Calculated properties

We ran r2SCAN+rVV10 shifted to the HSE06 gap on FrK2Au3Bi2 (R-3m) and found that its refractive index at 589 nm (E ⊥ c) is 4.12 and its n_c(589 nm) is 4.49.
We ran r2SCAN+rVV10 on C7H4IN (P2_1/c, no. 14) and found that its formation enthalpy is 0.15 eV per atom.
We ran r2SCAN+rVV10 on InRhCa2 (Cm, no. 8) and found that its σ_abs/V for a small spherical nanoparticle in water at λ = 400–700 nm is 24 μm²/μm³ and its σ_abs/V for a small spherical nanoparticle in water at λ = 700–1350 nm is 8.9 μm²/μm³.
When Zr2CdTeO8 (Cmmm, no. 65) is calculated with r²SCAN, the m_e*[100] is 0.42 m₀, the m_e*[010] is 0.60 m₀ and the electron mass parallel to the c-axis is 5.0 m₀.